DLPNO-CCSD(T)/CBS//B3LYP-D4 plus ωB97M-V/SMD solvation predicts that the aqueous Si(OSiH3)2F-OSiH3 + F⁻ reaction (Si–O cleavage, SiO2 cluster model) (explicit solvation by 3 further H2O, 1 mol dm⁻³ etchant, by an associative mechanism) (remark: this method missed its lab check) has a Gibbs free energy of the intermediate (adduct) relative to the separated reactants at 25 °C of 9.0 kJ mol⁻¹.

rev-vdW-DF2 predicts that the reaction Mo(CH2CHCH2)Cp(CO)2* → Mo(CH2CHCH2)(CO)2* + (Cp)* on Mo(321) precovered with 10.8 NH per nm² (1.67 nm² cell) (remark: this method missed its lab check on clean surfaces' barriers; the path may rise further; only an estimate, as no saddle converged) has an E_TS − E(gas-phase reactant) of 1.24 eV.

ωB97X-D3(BJ) gives the first-order saddle point on the gas-phase protolysis pathway from SnH2(CH3)2 + H2 to SnH3(CH3) + CH4 (singlet PES) an interatomic distance R(Sn-C) of the cleaving bond of 2.43 angstrom, a Mayer bond order of the breaking Sn–C bond of 0.47, a H···H distance (breaking bond) of 1.15 angstrom, a Mayer bond index of the cleaving H–H bond of 0.38, a forming Sn–H bond length of 2.09 angstrom and a Mayer bond order between the bond-forming Sn and H atoms of 0.38.

HSE06 gives the complex formed by Be at the Ga position and Fe at the Ga position in monoclinic Ga2O3 (charge -1, spin 5/2, on the Ga site with 4 O at a mean 1.84 Å and the Ga site with 6 O at a mean 2.00 Å, about C1 symmetry, nucleus: Be with 4 O at 1.65 to 1.81 Å, part of the defect, 3.17 Å from the atom with the most spin) a principal ⁹Be hyperfine coupling smallest in magnitude of 0.03 MHz, an intermediate-magnitude principal ⁹Be hyperfine value of 0.12 MHz and a ⁹Be hyperfine eigenvalue with the largest magnitude of -1.02 MHz.

PBEsol on r2SCAN geometries predicts that Pd migration by the vacancy mechanism in HfC (Fm-3m) (on Hf's site, paired with a vacancy of Hf) (remark: not checked against measurements; a lower path may be missing; activation energies built on it missed their lab check) has a barrier to long-range 3D migration of 5.85 eV and an energy of the highest solute–vacancy exchange transition state above the lowest-energy solute–vacancy pair of 4.50 eV.

r2SCAN predicts that an O atom (bonded to 2 Ga and 1 Zn; 2.74 Å from the defect) at interstitial H (charge -1; as H on metal; nearest metals Zn at 1.6 Å, Zn at 2.0 Å, Zn at 3.2 Å, Ga at 3.2 Å and Zn at 3.5 Å) in amorphous Ga-Zn oxide (Ga:Zn = 1:1) (remark: not checked against measurements; a learned potential made the glass; usually not the lowest form at this charge; without the cell's charged background, about 0.2 eV higher per unit of positive charge; with the core hole its sign may differ) has an O 1s binding energy shift without final-state effects, relative to the O average in the defect-free film of -0.26 eV and an O 1s binding energy shift without final-state effects, relative to the same atom in the absence of the defect of -0.04 eV.

ωB97M-V/SMD//B3LYP-D4 gives the fifth transition state in the aqueous cleavage of the Si-Si bond of SiH2(NH2)-SiH3 (a cluster model of silicon-rich nitride) by F⁻ (3 further explicit waters, etchant at 1 mol/L, associative path; at this point: H transfer) an intrinsic atomic orbital partial charge on the central silicon atom of 1.37 e and an IAO charge on the leaving Si of -0.02 e.

RPBE//rev-vdW-DF2 predicts that the reaction N2H4* → 2 NH2* on Ru(0001) precovered with 2.9 tmm per nm² (1.02 nm² cell, tmm: trimethylenemethane) (remark: any barrier to entering the layer is left out) has an E_TS − E(gas-phase reactant) of 1.20 eV.

harmonic transition-state theory on RPBE//rev-vdW-DF2 gives the reaction TiCpCl3* → TiCl3* + (Cp)* on Si-terminated C54-TiSi2(111) precovered with 13.9 H per nm² (periodic surface cell of 1.36 square nanometres) (remark: the surface itself rearranges; may include a further rebuilding of the surface; the path may rise further; a lower path may have been missed; only an estimate, as no saddle converged; may be too fast, as any rise to the separated fragments isn't counted) a log10 of the reactive sticking probability at 300 °C, assuming no blocking by the layer of -28.3.

HSE06 gives C on Si's site with added H near the interface of SiO2 on Si0.75Ge0.25(001) strained to Si (3.5 Å deep in Si0.75Ge0.25, measured from interface 1) (remark: one site in one model; this method missed its lab check) an isotropic part of the 73Ge hyperfine tensor at the atom with the largest spin, charge state 0 of -94.7 MHz.

ωB97M-V//r2SCAN+rVV10 gives the reaction Sn(OH)2* + F* + H2O(g) → Sn(OH)3* + HF(g) at a top Sn atom (originally bonded to 6 F) on SnF4(001) surface (in-plane supercell area: 1.65 nm2) (remark: not checked against measurements) a reaction energy of the ligand's uptake of -0.01 eV.

HSE06 predicts that an O vacancy near the interface of Al2O3 on SiO2 on Si(001) (lower Si(001)/a-SiO2 interface (interface 4), 0.9 Å into the a-SiO2, site bonded to 2 Si) (remark: one site in one model) has a net spin magnetic moment in charge state +2 of 0.00 Bohr magnetons and a minimum silicon–silicon separation across the vacancy in the +2 charge state of 4.44 angstrom.

LAK on r2SCAN geometries gives an O atom (bonded to 3 In; 2.91 Å from the defect) at interstitial H (charge -1; as H on metal; nearest metals Zn at 1.7 Å, In at 1.9 Å, In at 2.7 Å, In at 3.1 Å and In at 3.2 Å) in amorphous oxide of In and Zn in the atomic ratio 2:1 (remark: such values missed their lab check; a learned potential made the glass; usually not the lowest form at this charge) an oxygen-17 quadrupolar coupling C_Q of 3.85 MHz.

r2SCAN predicts that I_Se-doped wurtzite CdSe (P63mc, 1.39% of Se sites, 2.4×10²⁰ cm⁻³) (neutral dopant repeated periodically, cell clamped at the dopant-free r2SCAN+rVV10 lattice, SO coupling ignored) (remark: not checked against measurements) has a band velocity at the Fermi surface normalized to the undoped band's (corrected for the dopant array's band folding) of 1, a fraction of spectral weight remaining in the unfolded band at the Fermi surface (FS) of 99 %, an I contribution to the band at the Fermi level of 0.6 % and a band weight on replaced host atom (undoped, at FS) of 0.7 %.

optB88-vdW//rev-vdW-DF2 predicts that Si2H6 on Co/Si-terminated CoSi(100) with preadsorbed acac (2.6 nm⁻²) (1.56 nm² cell, acac: acetylacetonate) (remark: the same calculation in rev-vdW-DF2 missed its lab check on clean surfaces; the surface itself rearranges; the layer rearranges into a higher form than its reference, and a lower one may exist; it may split as it lands) has an adsorption energy, with more negative values meaning stronger binding of -0.62 eV.

HSE06 at r2SCAN's lattice predicts that P on C's site next to Sc on Si's site in 4H-SiC (P63mc) (4H polytype, charge 0, C3v symmetry, atom: the defect's P, with 3 Si and 1 Sc as neighbours) has an Einstein frequency along the stiffest axis (all other atoms fixed) of 463 cm⁻¹.

ωB97M-V//ωB97X-D3(BJ) predicts that the gas-phase dissociative ionization e⁻ + Mg(NHMe)(NEtMe) → Mg(NHMe) + NEtMe⁺ (rearranged) + 2 e⁻ (remark: not checked against measurements) has a thermodynamic energy threshold E_thr at 0 K of 8.19 eV.

RPBE//rev-vdW-DF2 predicts that the reaction Ir(Me-amd)(CO)2* + O* → Ir(Me-amd)(CO)* + CO2* on Ir(111) precovered with 7.4 O per nm² (1.61 nm² cell, Me-amd: N,N'-dimethylacetamidinate) (remark: the barrier may be too high, as the path starts above the reactants' lowest state; the barrier may be too low, as DFT didn't follow the whole path; DFT didn't follow the whole path) has an activation energy relative to the separately adsorbed reactants of 1.50 eV.

r2SCAN+rVV10 + harmonic transition-state theory on rescaled rev-vdW-DF2 geometries and vibrations gives O in-diffusion at the Mo/Si-terminated tetragonal MoSi2(110) surface (oxygen at 1.9 atoms per nm², moving from its lowest energy minimum at depths up to 2.15 Å to its lowest at depths of 2.15 to 4.3 Å) (remark: not checked against measurements; a host atom moved far off its site) a decadic logarithm of the 200 °C rate coefficient in s⁻¹ of -14.7, a decadic logarithm of the 300 °C rate coefficient in s⁻¹ of -9.9 and a decadic logarithm of the 400 °C rate coefficient in s⁻¹ of -6.6.

PBEsol on rescaled r2SCAN geometries gives Cl at a vacancy trap on the C sublattice of AlCTa2 (P63/mmc) (Cl coordinated by 6 Ta and 6 C) (remark: not checked against measurements; a site further from the vacancy may bind it more) an E_b of interstitial Cl to the vacancy (no ZPE, E_b > 0 for attraction) of -0.79 eV and a Cl–vacancy binding energy (relative to interstitial Cl, positive for attraction, with r2SCAN ZPE correction) of -0.80 eV.

B3LYP-D4/C-PCM predicts that TS1 (MoO2(OH)-OMoO2OH + HF, Mo–O cleavage, MoO3 cluster model, aq.) (3 further explicit waters, etchant at 1 mol/L, a path on which the metal first binds the new group; at this point: Mo-F forms and H transfer) has an imaginary frequency magnitude of 81 cm⁻¹ and a forming Mo–F bond distance of 2.782 angstrom.

HSE06 on r2SCAN geometries predicts that a Ga atom (bonded to 4 O at 1.83 to 1.86 Å) (the lower in coupling of 2 such) in amorphous Ga-Zn oxide (Ga:Zn = 5:1) (defect-free, quenched sample 6) (remark: such values missed their lab check; a learned potential made the glass) has a gallium-71 quadrupolar coupling C_Q of -13.0 MHz.

HSE06 gives the complex formed by Al at the Si position and Si on the Hf site in HfO4Si (I41/amd) (charge -2, spin 1/2, about C1 symmetry, nucleus: O with 1 Si at 1.67 Å, 1 Al at 1.75 Å and 1 Hf at 2.22 Å, 1.67 Å from the atom with the most spin) a ¹⁷O Fermi contact term of -56.6 MHz, an anisotropic ¹⁷O hyperfine coupling constant b (A∥ = a + 2b) of -8.69 MHz, a nuclear quadrupole coupling constant of ¹⁷O of -3.64 MHz, a η_Q of 0.80, a spin-up minus spin-down electron count in the atom's Voronoi cell of 0.051 electrons and a N_s↑ − N_s↓ in the atom's PAW sphere of 0.006 electrons.

r2SCAN gives an O atom (bonded to 1 In and 3 Zn; 2.05 Å from the defect) at an O vacancy (charge +2; the missing O was bonded to 5 Zn; nearest metals Zn at 2.0 Å, Zn at 2.1 Å, Zn at 2.1 Å, Zn at 2.5 Å and Zn at 2.5 Å) in amorphous In-Zn oxide (In:Zn = 1:2) (remark: not checked against measurements; a learned potential made the glass; includes a lasting rearrangement of the glass; without the cell's charged background, about 0.2 eV higher per unit of positive charge; with the core hole its sign may differ) an O 1s binding energy shift without final-state effects, relative to the O average in the defect-free film of 0.07 eV and an O 1s binding energy shift without final-state effects, relative to the same atom in the absence of the defect of 0.27 eV.

RPBE gives diffusion of the interstitial H along the coincidence interface of Si-terminated NiSi2(111) with O-terminated α-quartz SiO2(0001) (near-coincidence 7:4 cell, rotated through 19.1°, SiO2 layer under 2.4% and 2.4% in-plane strain) (remark: the same calculation in r2SCAN missed its lab check; an idealized interface; may depend on the cell's width; some host atoms leave their sites in the lowest form) a point-defect segregation energy from bulk NiSi2 (negative if exothermic) of -1.73 eV.

HSE06 gives Pd at the Zr position in monoclinic O2Zr (P21/c) (charge -3, spin 1/2, about C1 symmetry, nucleus: O with 4 Zr at 2.10 to 2.31 Å, 4.59 Å from the atom with the most spin) a ¹⁷O A-tensor eigenvalue of smallest magnitude of -2.09 MHz, an intermediate-magnitude principal value of the ¹⁷O hyperfine tensor of -2.11 MHz, a ¹⁷O HFC principal value A_ii (greatest in magnitude) of -4.41 MHz and an A_iso^core(¹⁷O) of 0.51 MHz.

PW6B95-D3(BJ)//ωB97X-D3(BJ) predicts that the encounter complex of Al(CH3)3 and (CH3)2NNH2 in the gas-phase protolysis yielding Al(CH3N(CH3)NH)(CH3)2 and CH4 (2S+1 = 1) (remark: not checked against measurements) has a H − H(separated reactants) at 298 K of -108.1 kJ mol⁻¹.

PW6B95-D3(BJ)//ωB97X-D3(BJ) gives the reactant complex of the gas-phase reaction HfCp2Cl2 + cyclo[OSiH2OSiH2] → Hf(OSiH2OSiH2(cyclo[CHCHCHCHCH]))CpCl2 (singlet; second reactant: a molecular model of a siloxane ring of two Si; surface modeled: silica) (remark: not checked against measurements) a H − H(separated reactants) at 298 K of -58.3 kJ mol⁻¹.

r2SCAN predicts that an In atom (bonded to 5 O; 2.56 Å from the defect) at interstitial H (charge -1; as a hydroxyl; nearest metals In at 2.6 Å, In at 2.7 Å, In at 2.7 Å, In at 2.9 Å and In at 3.5 Å) in amorphous In2O3 (remark: not checked against measurements; a learned potential made the glass; it may ionize in a larger cell; metals trap two of the electrons, and in HSE06 such forms are almost never as stable as charge +1; includes a lasting rearrangement of the glass; without the cell's charged background, about 0.2 eV higher per unit of positive charge; with the core hole its sign may differ) has an In 1s binding energy shift without final-state effects, relative to the In average in the defect-free film of 0.23 eV and an In 1s binding energy shift without final-state effects, relative to the same atom in the absence of the defect of -0.01 eV.

harmonic transition-state theory on optB88-vdW//rev-vdW-DF2 gives the reaction H2O* + O* → 2 OH* on Si-terminated NbSi2(10-12) precovered with 13.7 O per nm² (periodic surface cell of 1.53 square nanometres) (remark: the same calculation in rev-vdW-DF2 missed its lab check on clean surfaces' barriers; the surface itself rearranges; the layer has a lower arrangement that the search missed; the layer rearranges into a higher form than its reference, and a lower one may exist; may include a further rebuilding of the surface; the barrier may be too low, as DFT didn't follow the whole path) a log₁₀(k_−1/s⁻¹), reverse step, per site with θ = 1 for each reacting adsorbate, T = 300 °C of -14.5.

r2SCAN predicts that Pt diffusing by the vacancy mechanism in C2SiTi3 (P63/mmc) (substitutional on the Si site, paired with V_Si) (remark: this method missed its lab check) has an E_a for diffusion at constant c_v of 0.58 eV.

harmonic transition-state theory on r2SCAN+rVV10//rev-vdW-DF2 gives NH3* dissociation to NH2* and H* on Rh(211) with 1.7 preadsorbed methylcyclopentadienyl groups per nm² (periodic surface cell of 1.78 square nanometres) (remark: the same calculation in rev-vdW-DF2 missed its lab check on clean surfaces' barriers; the layer has a lower arrangement that the search missed; any barrier to entering the layer is left out; the slab's lower magnetic state isn't used) a log10 of the reactive sticking probability at 300 °C, assuming no blocking by the layer of -0.9.